When Ga2AuBa6N (#14) is calculated with r²SCAN, the absolute value of the spin moment μS at the Ga site (SOC included) is 0.44 μB and the total ms (with SOC) is 2.00 μB per formula unit.